formula; space group; system; lab value; functional; remark; ionization potential [eV]
ordered Ge0.25Si0.75 (11-20) surface; R3m, #160; H-terminated 7.8 Å slab; -; PBE0@PBE; -; 5.4
As2GaIn4Sb3 (11-20) surface; R3m, #160; film thickness 9.0 Å; -; PBE; -; 4.7
BeS2TeZn2 (010) surface; Imm2, #44; film thickness 7.8 Å; -; HSE06@PBE; -; 5.4
GST124; R3m, #160; two-dimensional crystal, 2 layers thick; -; r2SCAN; doubtful; 4.2
roquesite (copper indium sulfide); -; (110) surface, film thickness 3.9 Å; CuInS2 (I-42d): ionisation energy = 5.05 eV; HSE06; -; 6.1
InGaNSb; P3m1; (11-20) surface, 7.8 Å film; -; PBEsol; -; 4.6
half-Heusler GeHfPt (110) surface; -; film thickness 10.8 Å; -; PBEsol; -; 4.3
PtSSn (001) surface; P213, #198; film thickness 9.2 Å; -; PBEsol; -; 5.1
r-boron nitride; -; two-dimensional crystal, 2 layers thick; -; rev-vdW-DF2; doubtful; 6.0
Na3As-type sodium antimonide (0001) surface; -; film thickness 19.1 Å; Na3Sb (P63/mmc): ionisation energy = 3.1 eV (film, effective photoemission threshold of photocathode); SCAN; -; 2.9
cristobalite silica (001) surface; P41212, #92; film thickness 5.3 Å; SiO2 (amorphous): ionisation energy = 9.4 eV; r2SCAN; -; 8.3
β-silicon nitride (0001) surface; -; film thickness 7.3 Å; -; HSE06; -; 6.6